Simulation summary

Formula & System & Theory & Remark & E$_{th}$ (thermochemical, 0 K) [eV] \\
\hline
electron-impact ion-pair formation from gas-phase RuO$_2$Br giving RuOBr⁺ and O⁻ & - & r2SCAN-D4//ωB97X-D3(BJ) & not checked against measurements; a ground state's spin is unsure & 13.09 \\
the gas-phase dissociative ionization e⁻ + C2HF5 → CF3 + CHF2⁺ + 2 e⁻ & parent molecule: pentafluoroethane & B2GP-PLYP-D3(BJ)//ωB97X-D3(BJ) & this method's mean absolute error is over its lab check's limit & 12.65 \\
gas-phase dissociative ionization e⁻ + GeCl3(OPh) → GeCl3⁺ + OPh + 2 e⁻ & - & ωB97M-V//ωB97X-D3(BJ) & not checked against measurements & 11.31 \\
gas-phase ion-pair formation e⁻ + n-C6H14 → nPr⁺ (rearranged) + nPr⁻ + e⁻ & parent molecule: hexane & PBE0-D3(BJ)//ωB97X-D3(BJ) & not checked against measurements & 10.97 \\